DFT results

compound  symmetry  case  functional  remark  result
CrTi2ZrN4  P4/mmm  Nb_Zr, substitution level 1/4  HSE06  doubtful  net spin moment of the cell 6.901 μB
BaV3O8  P2_1/m  La_Ba, substitution level 1/4  PBEsol  -  net spin moment of the cell 4.942 μB; largest spin moment on one atom 0.737 μB
CdZn3S4  P-4m2  Sb substituting for Zn (site 1 of 2), 1 in 12  r2SCAN+D3(BJ)-ATM  -  net spin moment of the cell 1 μB; largest spin moment on one atom 0.299 μB
Cs2SrMnBr6  P-3m1  neutral Li_i, cell size N_atoms = 30  LDA  -  net spin moment of the cell 14 μB; largest spin moment on one atom 4.404 μB
Sc2GaAlN4  I-4  neutral Al vacancy, 32-atom cell  LDA  -  net spin moment of the cell 1 μB; largest spin moment on one atom 0.248 μB
Fe5Co7  P3m1  Mn substituting for Co (site 7 of 7), 14.3% Mn  HISS  -  net spin moment of the cell 30.36 μB; largest spin moment on one atom 4.018 μB
cubic pyrochlore calcium pyroniobate  -  Si_O (next to 4 Ca), substitution level 1/28  TASK  doubtful: the moment doesn't fit the electron count, so bands are partly filled on this k-mesh  net spin moment of the cell 2.222 μB; largest spin moment on one atom 0.712 μB
Sc7CoCl12  R-3  Zr substituting for Sc (next to 5 Cl and 1 Co), 1 in 14  r2SCAN  -  net spin moment of the cell 1 μB; largest spin moment on one atom 0.434 μB
Li3H3N2  Pm  neutral Vac_H (site 1 of 2), cell size N_atoms = 32  TASK  -  net spin moment of the cell 1 μB; largest spin moment on one atom 0.590 μB
YScTa2O8  P2  neutral Vac_Ta (site 2 of 2), cell size N_atoms = 24  r2SCAN  -  net spin moment of the cell 5 μB; largest spin moment on one atom 1.223 μB
RbZn4P3  R-3m  Si_P (4-fold site), substitution level 1/12  BLYP  doubtful: the moment doesn't fit the electron count, so bands are partly filled on this k-mesh  net spin moment of the cell 0.557 μB; largest spin moment on one atom 0.072 μB
Cu2CdSiS4  Pmn21  Hf substituting for Cu, 1 in 8  r2SCAN+rVV10  -  net spin moment of the cell 1 μB; largest spin moment on one atom 0.387 μB